With PET-OMat-S (machine-learned potential), we obtain for Ta2Mo8Ge3Si3 in C2, no. 5 a shear modulus (Hill average) of 101.1 GPa, a Young's modulus (Hill average) of 261.4 GPa, a highest zone-centre vibration of the computed cell of 412.4 cm⁻¹, a Poisson's ratio (Hill average) of 0.293, a longitudinal speed of sound in a polycrystal of 5.941 km/s and a transverse speed of sound in a polycrystal of 3.215 km/s.
Calculations on a (110) slab of FeCoPd2 in Pmmm, no. 47 (8.8 Å thick) with PBE yield a work function of 4.83 eV.